Calculated properties

the gas-phase reaction SnMe3(vinyl) → SnHMe3 + C2H2 | r2SCAN-D4//PBE0-D3(BJ) (remark: not checked against measurements) | enthalpy of reaction at 298 K 167.2 kJ/mol
wurtzite GaN (space group P63mc), Ge on Ga's site | HSE06 (remark: this method missed its lab check) | most positive stable charge 1 e | q_min (lowest stable charge state) 0.00 e
indium monophosphide, Al at the In position (Al_{In}), electrically neutral | r2SCAN | Al displacement from the ideal lattice site 0.00 Å
Al-terminated theta-CuAl2(110) joined to Al2-terminated theta-CuAl2(110) through 3.3 × 10¹⁴ atoms cm⁻² of nitrogen, bottom-up layer sequence, 0° between close-packed rows | LAK + Landauer transport (remark: the same calculation in r2SCAN missed its lab check on sharp joins of pure metals; an idealized interface) | area-normalized resistance 0.887 fΩ m² | mean probability of electron backscattering at the interface 43.8 % | Landauer–Büttiker conductance per unit area 0.4944 ×10¹⁵ S/m²
3-atom cluster of nickel on an α-cristobalite SiO2(101) slab terminated with 4.9 single silanols nm⁻², lowest total energy among the structures sampled, no cluster-surface reaction | rev-vdW-DF2 (remark: the same calculation in r2SCAN+rVV10 missed its lab check; rests on an intact structure that is metastable against reacting with the surface; the program warned about an electronic state; the flat form isn't level) | per-atom atomization energy of the supported cluster, to free atoms and the bare surface 2.36 eV
isolated system of one neutral indium atom and one neutral hafnium atom, most stable electronic state found within the spin-unrestricted approach | scalar-relativistic r2SCAN | net number of unpaired spins at a separation of 1.5 Å 3 | net number of unpaired spins at a separation of 1.6 Å 3 | net number of unpaired spins at a separation of 1.8 Å 1
2H-WS2 (monolayer, free-standing), defect: CH_S | rev-vdW-DF2 | thermodynamically stable charge state with the Fermi level at mid-gap -1 e
gas-phase reaction BMe2(NHEt) → BHMe2 + HN=CHMe | CCSD(T)//PBE0-D3(BJ) (remark: not checked against measurements) | ΔH‡ (298 K), one step 231.1 kJ/mol
amorphous In-Zn oxide (In:Zn = 1:1), Zn atom (bonded to 4 O; 3.14 Å from the defect) at an O vacancy (charge +2; the missing O was bonded to 2 In and 2 Zn; nearest metals Zn at 2.1 Å, In at 2.3 Å, In at 2.5 Å, Zn at 3.0 Å and Zn at 3.1 Å) | r2SCAN (remark: not checked against measurements; a learned potential made the glass; without the cell's charged background, about 0.2 eV higher per unit of positive charge; with the core hole its sign may differ) | initial-state Zn 1s core-level binding energy shift relative to the Zn average in the defect-free film 0.21 eV | Zn 1s binding energy shift without final-state effects, relative to the same atom in the absence of the defect 0.12 eV
gas-phase reaction ReCp(CO)2(SMe2) → ReCp(CO)2 + Me2S | PBE0-D3(BJ) | length of the Re-S bond to the dissociating ligand before dissociation 2.356 Å | total Mayer-Wiberg bond order to the leaving ligand 0.58 | relaxed bond stiffness (inverse compliance) of the bond being cleaved 173 N/m | Bader charge of the leaving ligand in the reactant 0.10 e | ΔE_elec for dissociation into unrelaxed fragments 229 kJ/mol
rutile SnO2 (space group P42/mnm), Na on Sn's site, charge -3, no free-carrier scattering, 1e20 defects/cm³, averaged over directions | r2SCAN + T-matrix and Boltzmann transport (remark: this method missed its lab check on dopants that give free carriers; the defect's scattering is probably a little low; the change in the bonds probably reaches beyond the atoms calculated) | lattice thermal conductivity κL at 200 K 48.1 W/m-K | lattice thermal conductivity κL at 400 K 25.2 W/m-K | lattice thermal conductivity κL at 600 K 17.2 W/m-K
La-doped wurtzite AlN with La on 8.33% of cation sites, (0001) layer biaxially strained by +1%, one quasi-random Al44La4N48 structure, one polar domain | r2SCAN+rVV10 (remark: not checked against measurements) | elastic modulus C11 323 GPa | elastic modulus C12 124 GPa | elastic modulus C13 106 GPa | elastic modulus C33 316 GPa | elastic modulus C44 101 GPa
amorphous In-Zn oxide (In:Zn = 5:1), O atom (bonded to 3 In; 3.39 Å from the defect) at interstitial H (charge -1; as a hydroxyl; nearest metals Zn at 2.1 Å, In at 2.5 Å, In at 2.5 Å, In at 2.6 Å and In at 3.2 Å) | LAK on r2SCAN geometries (remark: such values missed their lab check; a learned potential made the glass; it may ionize in a larger cell; metals trap two of the electrons, and in HSE06 such forms are almost never as stable as charge +1) | NQCC C_Q for ¹⁷O 2.87 MHz
amorphous In-Ga-Zn-O (In:Ga:Zn = 10:1:1), O atom (bonded to 3 In and 1 Ga; 2.80 Å from the defect) at an O vacancy (charge +2; the missing O was bonded to 2 In, 1 Ga and 1 Zn; nearest metals Zn at 1.9 Å, In at 2.3 Å, In at 2.5 Å, Ga at 2.5 Å and Ga at 3.6 Å) | HSE06 on r2SCAN geometries (remark: such values missed their lab check; a learned potential made the glass) | NQCC C_Q for ¹⁷O 3.71 MHz
HfO2 doped with 6.25% Mo (cation-site basis) in the polar orthorhombic Pca2_1 phase, with 3.12% cation vacancies (cation-site basis) as charge compensation, fully relaxed Hf29Mo2O64 supercell, one special quasi-random structure | HSE06 (remark: not checked against measurements) | calculated Eg (counting any defect levels) 3.24 eV
amorphous Ga-Zn oxide (Ga:Zn = 5:1), O atom (bonded to 3 Ga; 2.33 Å from the defect) at interstitial H (charge +1; as a hydroxyl; nearest metals Ga at 2.5 Å, Zn at 2.6 Å, Ga at 2.8 Å, Ga at 3.4 Å and Zn at 3.5 Å) | r2SCAN (remark: such values missed their lab check; a learned potential made the glass; includes a lasting rearrangement of the glass) | NQCC C_Q for ¹⁷O 2.85 MHz | asymmetry parameter of the nuclear quadrupole interaction 0.71
CCCC_ad → 2 C2_ad on Ir(111) | harmonic transition-state theory on rev-vdW-DF2 (remark: this method missed its lab check on barriers) | log10 of the forward rate constant in s⁻¹ at 200 °C -0.6 | log10 of the forward rate constant in s⁻¹ at 300 °C 1.9 | log10 of the forward rate constant in s⁻¹ at 400 °C 3.6 | lg(k_rev/s⁻¹) at 300 °C, site-normalised, unit coverages 1.8
the gas-phase dissociative ionization e⁻ + Si(SiCl3)Cl2 → SiCl2 + SiCl3⁺ + 2 e⁻ | ωB97M-V//ωB97X-D3(BJ) (remark: not checked against measurements) | 0 K thermochemical threshold energy 9.17 eV
Ti_Si in CoSi2(111) (Si termination, depth 1.5 Å) | r2SCAN+rVV10 on rescaled rev-vdW-DF2 geometries (remark: the same calculation in rev-vdW-DF2 missed its lab check on pure metals; the thin clean slab is slightly more stable with its upper planes slid) | formation energy of substitutional Ti on the Si site (referenced to the elemental solids) -0.15 eV | solute segregation energy (zero at the corresponding site 6.1 Å deep, negative where this site is more stable) -0.11 eV
gaseous BMe2(NEtMe), name: (ethylmethylamino)dimethylborane | r2SCAN-D4//ωB97X-D3(BJ) (remark: not checked against measurements) | adiabatic IP 7.97 eV
the gas-phase reaction TiCl3(OEt) → TiCl3(OH) + C2H4 | PBE0-D3(BJ) (remark: not checked against measurements) | ΔH‡ (298 K), one step 234.0 kJ/mol | one-step activation entropy at 298 K and 1 bar 5 J/(mol K)
silicon-doped ZrO2, antipolar orthorhombic phase (Pbca), dopant concentration 6.25% of cation sites, epitaxially strained to the (001) plane of the polar phase at -3% biaxial strain, in its own lowest-energy orientation, single Zr30Si2O64 SQS | HSE06 on r2SCAN+rVV10 geometries (remark: not checked against measurements) | highest occupied level relative to that of the polar Pca2_1 film, aligned at the anions 0.01 eV | conduction-band offset relative to the polar Pca21 film (anion-aligned) -0.25 eV
interstitial hydrogen in amorphous indium gallium zinc oxide (In:Ga:Zn = 2:2:1), sample #7 (168 atoms), Fermi level at the CBM, relative to ½H2 | DD-PBE0 (remark: a learned potential made the glass; not checked against measurements; includes a lasting rearrangement of the glass) | E_form at the most stable site (OH beside 2 trapped e⁻, q = -1) -0.38 eV
the reaction CH2CHCHCH2* → CH2CHCHCH* + H* on Ru(10-15) | optB88-vdW//rev-vdW-DF2 (remark: the same calculation in rev-vdW-DF2 missed its lab check) | ETS − EIS, with the adsorbed reactant as initial state 0.98 eV | ETS relative to the gas-phase reactant -2.07 eV
β-Si3N4 (space group P63/m), In on Si's site, charge -1, no free-carrier scattering, 1e20 defects/cm³, averaged over directions | r2SCAN + T-matrix and Boltzmann transport (remark: this method missed its lab check on dopants that give free carriers; the defect's scattering is probably a little low; may not be converged in the phonon mesh; this method makes the pure crystal's conductivity far too high) | lattice thermal conductivity κL at room temperature including only the force-constant perturbation of the defect 99.3 W/m-K
elementary step Al(CH3)3* → Al(CH3)2* + CH3* on the Al/Sc termination of Al3Sc(111) in the presence of 10.3 preadsorbed Sc atoms/nm², lateral cell area: 1.16 nm² | r2SCAN+rVV10//rev-vdW-DF2 (remark: the same calculation in rev-vdW-DF2 missed its lab check on clean surfaces' barriers; the surface itself rearranges; may include the slab's own magnetism; the program warned about an electronic state; the barrier may be too high, as the path starts above the reactants' lowest state) | ETS − EIS, with the adsorbed reactant as initial state 0.59 eV
Si-alloyed SrTiO3 perovskite with 1 Si on the Ti sublattice per 8 formula units, SG R-3, relaxed to stress = 0, apc ≤ bpc ≤ cpc, 1 domain, 0 K, const. strain | r2SCAN+rVV10 with PBEsol's Born charges and ε∞ (remark: this method missed its lab check; functionals disagree over twofold along one direction; omits the quantum motion that keeps real SrTiO3 non-polar) | minimum eigenvalue of the total (electronic + ionic) dielectric tensor 331 | intermediate principal static dielectric constant 331 | highest principal value of the static permittivity tensor 350
aqueous conversion of [NbO(C5H7O2)(OH)2(H2O)] (distorted octahedral, singlet, ligand bound by 2 carbonyl O) to [NbO(C5H7O2)(OH)2] (square pyramidal, singlet, ligand bound by 2 carbonyl O), balanced by liquid water; ligand, in any protonation state: acetylacetonate | r2SCAN-D4/SMD//B3LYP-D4 with no outer waters (remark: not checked against measurements) | standard Gibbs energy change (ΔG°, 25 °C) 11.0 kJ/mol
Al8Mo3 (space group C2/m), Cl on Al's site, the 4i Al site whose nearest neighbor is Mo at 2.55 Å, cell with β = 101° | PBEsol + defect scattering theory (remark: not checked against measurements; only the initial slope, as a whole at.% may add far less; may not be converged with the cell's size) | Tr(Δρ0)/(3c) (c → 0) 543 μΩ cm per at.%
SiHCl3(a) → SiHCl2(a) + Cl(a) on the (110) face of CsCl-prototype RuSi terminated by both Ru and Si | harmonic transition-state theory on RPBE//rev-vdW-DF2 (remark: it probably has a faster way to split; DFT didn't follow the whole path) | lg(k_rev/s⁻¹) at 300 °C, site-normalised, unit coverages -3.7 | common logarithm of the reaction probability per molecule striking the surface from the gas at 300 °C -17.2
OH-covered wurtzite ZnO(0001) with 5.6 bridging OH groups per nm², reaction O-H* + Hf(NEtMe)4 → O-Hf(NEtMe)3* + HNEtMe (first ligand exchange), lateral cell area of 1.08 nm² | RPBE//r2SCAN+rVV10 (remark: r2SCAN+rVV10 missed its lab check on barriers; other bonds change too; the polar slab has an unscreened field) | overall activation energy, largest rise from any state to a later one, with desorption included 0.55 eV
amorphous Al2O3 with 7.2 OH per nm², reaction Mo(cht)(CO)3 → Mo(cht)(CO)2* + CO (Mo(cht)(CO)3 = tricarbonyl(cycloheptatriene)molybdenum), 1.11 nm² cell, gas at 10 Pa | transition-state theory on optB88-vdW//r2SCAN+rVV10 (remark: r2SCAN+rVV10 missed its lab check on sticking probabilities; one patch of a glass that a learned potential made; the slab has a lower form) | Arrhenius activation energy of the reaction from the adsorbed state at 250 °C 1.40 eV | log10 of the first-order rate constant for reaction of the adsorbed species, in s⁻¹, at 250 °C -0.7 | log10 of the reverse rate constant in s⁻¹ at 250 °C 6.5 | log10 of the reaction probability per impingement at T = 250 °C -8.4